HSEsol gives TiSeTe (space group F-43m) a computed band gap of 0.0 eV.
DFT-PBEsol gives tetragonal TbSBr (space group P4/nmm, No. 129) a largest local magnetic moment (spin contribution) of 5.736 μ_B.
PBEsol+SOC gives Au2AgCoIn2 (space group P-4m2) (remark: not the ground state) an electronic density of states near the Fermi level (within about 0.2 eV) of 0.707 states/eV per atom, a largest local magnetic moment (spin contribution) of 1.748 μ_B and a maximum absolute site-resolved orbital moment m_orb of 0.142 μ_B.
optB88-vdW gives cubic PtCo2Nb (space group Fm-3m, No. 225) a cell volume per atom of 13 Å3/atom.
DFT-PBEsol gives orthorhombic La2MgNa (space group Pmm2, No. 25) a bulk modulus B of 21 GPa.
vdW-DF2 predicts that tetragonal ordered K0.5Na0.5SnBi (space group P4mm, No. 99) has a cell volume per atom of 42 Å3/atom.
hybrid DFT (HSE06) predicts that La2CuBiS5 (space group Ima2) has a ΔH_f of -1.5 eV/atom.
HSEsol gives hexagonal GaCuMn (space group P63/mmc, No. 194) (biaxially strained by +0.8% in the (11-20) plane) an electronic density of states near the Fermi level (within about 0.2 eV) of 0.318 states/eV per atom, a spin polarization near the Fermi level of -37.76 % and a largest local magnetic moment (spin contribution) of 4.165 μ_B.
EV93 predicts that trigonal SnCdMgS3 (space group P3m1, No. 156) has a mean clamped-ion dielectric constant of 9.247 and a n_avg (long-wavelength limit, mean over directions) of 3.041.
PET-MAD-S 1.6 (machine-learned potential) gives orthorhombic MoTiSi2 (space group Pmm2, No. 25) a lowest zone-center optical phonon frequency (negative if imaginary) of 184.4 cm^-1.
HISS predicts that CdSnS2 (space group R-3m) (on the lattice of PbSnS2) has a computed smallest valence-to-conduction band gap at the same k-point of 1.190 eV.
DFT-PBEsol predicts that orthorhombic CuNiRuNb (space group Pmmm, No. 47) has a bulk modulus B of 235 GPa.
r2SCAN+rVV10 predicts that HfZr5Rh4Cu2 (space group I4mm) has a cell volume per atom of 17 Å3/atom.
MACE-MPA-0 (machine-learned potential) predicts that rhombohedral GdNaSe2 (space group R-3m, No. 166) (remark: without LO-TO splitting) has a top zone-centre optical mode of 171 cm^-1.
DFT-PBEsol gives Ba2AgCu (space group R3m) a C13 of 8.79 GPa, a C33 of 21.81 GPa, a C44 of 5.07 GPa, a ν_VRH of 0.303, a v_L (polycrystal) of 2.394 km s⁻¹ and a v_t (polycrystal) of 1.273 km s⁻¹.
PET-OMAD-S (machine-learned potential) gives cubic In4TeN3 (space group Pm-3m, No. 221) a ΔH_f of 0.8 eV/atom.
DFT (r2SCAN) predicts that cubic Bi3Rh4Nb4Sb (space group P-43m, No. 215) (remark: doubtful: two programs disagree under PBEsol) has an electronic density of states near the Fermi level (within about 0.4 eV) of 0.746 states/eV per atom and a largest local magnetic moment (spin contribution) of 1.526 μ_B.
DFT-PBEsol gives orthorhombic Ti2Zr2CN (space group Cmmm, No. 65) an electronic density of states near the Fermi level (within about 0.4 eV) of 0.588 states/eV per atom, a highest phonon frequency at q = 0 for the cell used in the calculation of 651.6 cm^-1 and an E_mix (ref. Zr4CN and Ti4CN, both Cmmm) of 4.431 meV/atom.
hybrid DFT (HSE06) gives orthorhombic PdRuLa2 (space group Amm2, No. 38) a computed band gap of 0.0 eV.
DFT-PBEsol predicts that tetragonal Cs2KBP2 (space group I4/mmm, No. 139) has a cell volume per atom of 38 Å3/atom.
SOGGA11 gives cubic In2Au (space group Fm-3m, No. 225) (+1.5% strain along [110], no Poisson relaxation) a lowest zone-center optical phonon frequency (negative if imaginary) of 114.5 cm^-1.
WC predicts that rhombohedral GaPd2Sr (space group R-3m, No. 166) has an electronic density of states near the Fermi level (within about 0.2 eV) of 0.469 states/eV per atom and an average v_F of 6.260 10⁵ m/s.
DFT-PBEsol predicts that Ta2GeP (space group Pc) has a computed band gap of 0.0 eV.
PET-MAD-S 1.6 (machine-learned potential) gives trigonal Cd2Ca3 (space group P-3m1, No. 164) (remark: without LO-TO splitting) a top zone-centre optical mode of 175 cm^-1.
hybrid DFT (HSE06) gives half-Heusler NiTiSb a ΔH_f of -0.6 eV/atom.
DFT-PBEsol predicts that KNa2PO3S (space group Cm) (-1% biaxial strain in the (001) plane) has a cell volume per atom of 16 Å3/atom.
optB88-vdW gives orthorhombic MgLi2I4 (space group Cmmm, No. 65) (with the lattice vectors of Li2CdI4) a computed band gap of 3.3 eV.
DFT-PBEsol gives Ni2AuGa (space group P4/mmm) a bulk modulus B of 191 GPa.
WC predicts that La6Al2O (space group Fm-3m) (+1.5% uniaxial strain along [110]) has an electronic density of states near the Fermi level (within about 0.2 eV) of 1.051 states/eV per atom.
LAK gives rhombohedral AlInO3 (space group R3m, No. 160) (biaxially strained by -1.2% in the (11-20) plane) a computed smallest valence-to-conduction band gap at the same k-point of 3.356 eV.
DFT (r2SCAN) gives Sc2RhPd (space group Fm-3m) a cell volume per atom of 17 Å3/atom.
DFT (r2SCAN) gives orthorhombic LuSeF (space group Cmcm, No. 63) a static k value of 12.